First-principles data

[HSE06] 4H-SiC [P63mc], Mn on Si's site, 4H polytype, charge -1, spin 2, on the quasi-cubic site of Si, about Cs symmetry, nucleus: C with 3 Si at 1.85 to 1.87 Å and 1 Mn at 2.01 Å, 2.01 Å from the atom with the most spin: principal ¹³C hyperfine coupling constant of smallest magnitude = -15.1 MHz, ¹³C hyperfine tensor eigenvalue with the second-largest absolute value = -15.3 MHz, principal ¹³C hyperfine coupling constant of largest magnitude = -24.2 MHz, core-polarization correction to the ¹³C Fermi-contact hyperfine coupling = 4.71 MHz
[harmonic transition-state theory on optB88-vdW//rev-vdW-DF2] Al-to-Ir ligand transfer on Al/Ir-terminated IrAl(110) (Al(CH₃CH(CH₂)CH₃)3F* + IrF₅* → Al(CH₃CH(CH₂)CH₃)2F* + Ir(CH₃CH(CH₂)CH₃)F₅*) (remark: the same calculation in rev-vdW-DF2 missed its lab check on barriers; a bond is so stretched that an adsorbate may be little more than its pieces; the path may rise further; the barrier may be far too high, as the path may not begin at the reactant's lowest pose; the path may not begin at the reactant's pose; only an estimate, as no saddle converged): log₁₀(k1/s⁻¹), forward step, per site with θ = 1 for each adsorbed reactant, T = 200 °C = -19.7, log₁₀(k1/s⁻¹), forward step, per site with θ = 1 for each adsorbed reactant, T = 300 °C = -13.9, log₁₀(k1/s⁻¹), forward step, per site with θ = 1 for each adsorbed reactant, T = 400 °C = -9.8, lg(k_rev/s⁻¹) at 300 °C, site-normalised, unit coverages = -18.9